Computed values

formula; space group; system; method; result; experiment
Cu2O; Pn-3m; (111)-oriented surface, d_slab = 7.3 Å; GGA-PBEsol; electron affinity (EA) 4.26 eV; Cu2O (cuprite, Pn-3m): electron affinity = 3.1 eV (300 K, approximate)
InAl2Sb3; P1; substitutional Mg impurity at the Al site (site 2 of 4), 1 in every 8 substituted; MACE-MPA-0 (machine-learned potential); substitution energy -0.18 eV; -
Cs2BrI; P4/mmm; -; GGA-PBEsol; mean atomic volume 42.1 Å³/atom; -
In4Se3S; C2/m; sheet, 2 layers; r²SCAN+D3(BJ); theoretical band gap 1.61 eV; -
MoAs2; I4/mmm; -; LDA; "N(E) within ~0.2 eV of E_F 0.683 states/eV per atom; Fermi velocity averaged over the Fermi surface 5.585 10⁵ m/s"; -
NaTl-type LiZn; Fd-3m; (111)-oriented surface, d_slab = 14.0 Å; LDA; electron work function 4.25 eV; -
PtCu3; Pm-3m; neutral Pt vacancy, 32-atom cell, Cu-rich; GGA-PBEsol; E_form 1.50 eV; -
paratellurite (TeO2); -; (101)-oriented surface, d_slab = 8.1 Å; GGA-PBE; electron affinity (EA) 3.68 eV; -
ZrGeO4; I-4m2; (100)-oriented surface, d_slab = 3.8 Å; rigid-ion Morse (force field); surface energy γ 1.71 J m⁻²; -
wurtzite InP; -; neutral In antisite on the P site, 36-site supercell; HSEsol; "total spin magnetic moment of the cell 2 μ_B; highest spin magnetic moment among all atomic sites 0.319 μ_B"; -
In4AlP3Sb2; R3m; (010)-oriented surface, d_slab = 8.6 Å; r²SCAN+D4; ionisation energy 5.20 eV; -
In3Se2S; Cm; sheet, 1 layer; vdW-DF2; electron band mass 0.20 m_e; -